Simulation summary

1. perovskite SrZrO3 with 2 Y for Sr and 1 Sr vacancy in 8 formula units, lowest arrangement found, stress-free, space group Pm, pseudocubic axes a ≤ b ≤ c: LDA (remark: not checked against measurements) a-axis lattice constant 3.994 Å, length of lattice vector b 4.023 Å, cell length c 4.035 Å, volume per formula unit 64.82 Å3, mean bridging-anion bond angle between neighbouring octahedra 150.6 °, greatest deviation of any interaxial angle from 90° 1.2 °
2. zinc-blende-type AlN alloyed with Ga and Y at cation fractions of 4.17% and 4.17%, respectively, 0 GPa, Al44Ga2Y2N48 quasirandom supercell, single configuration: r²SCAN (remark: not checked against measurements) a-axis lattice constant 4.412 Å
3. SrZrO3-based perovskite alloy with 1 Mg on the Zr sublattice and 2 La on the Sr sublattice per 8 formula units, zero-stress geometry in P1, lowest-energy atomic arrangement found, axes chosen so that a_pc ≤ b_pc ≤ c_pc: GGA-PBEsol (remark: not checked against measurements) a-axis lattice constant 4.070 Å, length of lattice vector b 4.078 Å, cell length c 4.078 Å, volume per formula unit 67.66 Å3, mean bridging-anion bond angle between neighbouring octahedra 153.1 °, greatest deviation of any interaxial angle from 90° 0.8 °
4. B3-type ZnS with Cd at 41.7% cation-site occupancy, 0 GPa, Zn28Cd20S48 quasirandom supercell, single configuration: r²SCAN (remark: not checked against measurements) a-axis lattice constant 5.588 Å
5. polar Pca2₁ phase of HfO2 with 6.25 cat.% Ca and 12.5 cat.% Ta, 0 GPa, Hf26Ta4Ca2O64 quasirandom supercell, single configuration: LDA (remark: not checked against measurements) a-axis lattice constant 5.179 Å, unit-cell dimension along the b axis 4.974 Å, c-axis length 5.016 Å
6. BaTiO3 perovskite with 1 Mg on Ti sites and 1 oxygen vacancy per 8 f.u., lowest-energy configuration found, zero stress, space group Cm, pseudocubic axes with a ≤ b ≤ c: LDA (remark: not checked against measurements) a-axis lattice constant 3.940 Å, length of lattice vector b 3.940 Å, cell length c 3.979 Å, volume per formula unit 61.78 Å3, mean bridging-anion bond angle between neighbouring octahedra 174.0 °
7. vacancy-compensated, anion-doped Pca2₁ ZrO2 with C on 3.12% of anion sites and 3.12% of O sites empty, Zr32C2O60 supercell, zero stress: LDA (remark: not checked against measurements) a-axis lattice constant 5.183 Å, unit-cell dimension along the b axis 5.042 Å, c-axis length 5.055 Å
8. calcium and hafnium co-doped AlN, hexagonal BN-like polymorph with planarity enforced, 8.33% and 8.33% of cation sites respectively, on a wurtzite-phase (0001) template at +3% epitaxial strain, single quasirandom Al40Ca4Hf4N48 supercell: LDA (remark: not checked against measurements) a-axis lattice constant 3.281 Å, c-axis length 4.339 Å
9. 8-formula-unit SrTiO3 perovskite supercell with 6 Pb substituted for Sr, one stress-free SQS supercell, P4mm symmetry, a_pc ≤ b_pc ≤ c_pc: LDA (remark: not checked against measurements) a-axis lattice constant 3.863 Å, length of lattice vector b 3.863 Å, cell length c 3.983 Å, volume per formula unit 59.42 Å3, mean bridging-anion bond angle between neighbouring octahedra 170.1 °
10. polar Pca2₁ phase of Hf0.5Zr0.5O2 with 3.12 cat.% Sr and 3.12 cat.% W, 0 GPa, Hf15Zr15SrWO64 quasirandom supercell, single configuration: HSE06 (remark: not checked against measurements) a-axis lattice constant 5.277 Å, unit-cell dimension along the b axis 5.059 Å, c-axis length 5.090 Å
11. AlN in the NaCl (B1) structure containing 2.08% lithium and 4.17% silicon on the metal sites, 0 GPa, Al45Si2LiN48 quasirandom supercell, single configuration: r²SCAN (remark: not checked against measurements) a-axis lattice constant 4.034 Å
12. gallium and yttrium co-doped AlN, hexagonal BN-like polymorph with planarity enforced, 12.5% and 12.5% of cation sites respectively, 0 GPa, Al36Ga6Y6N48 quasirandom supercell, single configuration: GGA-PBEsol (remark: not checked against measurements) a-axis lattice constant 3.397 Å, c-axis length 4.322 Å
13. ZnO in the NaCl (B1) structure containing 8.33% cobalt on the metal sites, 0 GPa, Zn44Co4O48 quasirandom supercell, single configuration: GGA-PBEsol (remark: not checked against measurements) a-axis lattice constant 4.258 Å
14. SrZrO3 perovskite with 2 In on Zr sites and 1 oxygen vacancy per 8 f.u., configuration: lowest-energy found, stress: none, space group: Pm, axes: pseudocubic (a ≤ b ≤ c): r2SCAN+rVV10 (remark: not checked against measurements) a-axis lattice constant 4.098 Å, length of lattice vector b 4.101 Å, cell length c 4.109 Å, volume per formula unit 69.06 Å3, mean bridging-anion bond angle between neighbouring octahedra 155.1 °, greatest deviation of any interaxial angle from 90° 0.5 °
15. zinc and tungsten co-doped AlN, hexagonal BN-like polymorph with planarity enforced, 12.5% and 4.17% of cation sites respectively, 0 GPa, Al40Zn6W2N48 quasirandom supercell, single configuration: LDA (remark: not checked against measurements) a-axis lattice constant 3.296 Å, c-axis length 4.206 Å
16. GaN in the NaCl (B1) structure containing 16.7% magnesium and 16.7% germanium on the metal sites, 0 GPa, Ga32Mg8Ge8N48 quasirandom supercell, single configuration: LDA (remark: not checked against measurements) a-axis lattice constant 4.192 Å
17. beryllium and germanium co-doped GaN, hexagonal BN-like polymorph with planarity enforced, 25% and 25% of cation sites respectively, 0 GPa, Ga24Be12Ge12N48 quasirandom supercell, single configuration: r²SCAN (remark: not checked against measurements) a-axis lattice constant 3.152 Å, c-axis length 4.893 Å
18. B3-type ZnS with Cd at 4.17% cation-site occupancy, 0 GPa, Zn46Cd2S48 quasirandom supercell, single configuration: r²SCAN (remark: not checked against measurements) a-axis lattice constant 5.410 Å
19. calcium and germanium co-doped GaN, hexagonal BN-like polymorph with planarity enforced, 25% and 25% of cation sites respectively, 0 GPa, Ga24Ca12Ge12N48 quasirandom supercell, single configuration: r2SCAN+rVV10 (remark: not checked against measurements) a-axis lattice constant 3.488 Å, c-axis length 4.662 Å
20. strontium and zirconium co-doped AlN, hexagonal BN-like polymorph with planarity enforced, 8.33% and 8.33% of cation sites respectively, 0 GPa, Al40Sr4Zr4N48 quasirandom supercell, single configuration: LDA (remark: not checked against measurements) a-axis lattice constant 3.393 Å, c-axis length 4.291 Å
21. zinc-blende-type AlN alloyed with Be and Sn at cation fractions of 25% and 25%, respectively, 0 GPa, Al24Be12Sn12N48 quasirandom supercell, single configuration: r2SCAN+rVV10 (remark: not checked against measurements) a-axis lattice constant 4.416 Å
22. zinc and silicon co-doped AlN, hexagonal BN-like polymorph with planarity enforced, 16.7% and 16.7% of cation sites respectively, on a wurtzite-phase (0001) template at 0% epitaxial strain, single quasirandom Al32Zn8Si8N48 supercell: GGA-PBEsol (remark: not checked against measurements) a-axis lattice constant 3.105 Å, c-axis length 4.572 Å
23. ZnS in the flat-layer P6_3/mmc-type hexagonal structure (planarity imposed), 8.33% of cation sites occupied by Cd, 0 GPa, Zn44Cd4S48 quasirandom supercell, single configuration: r²SCAN (remark: not checked against measurements) a-axis lattice constant 3.969 Å, c-axis length 5.968 Å
24. AlN in the NaCl (B1) structure containing 16.7% beryllium and 16.7% germanium on the metal sites, 0 GPa, Al32Be8Ge8N48 quasirandom supercell, single configuration: GGA-PBEsol (remark: not checked against measurements) a-axis lattice constant 4.043 Å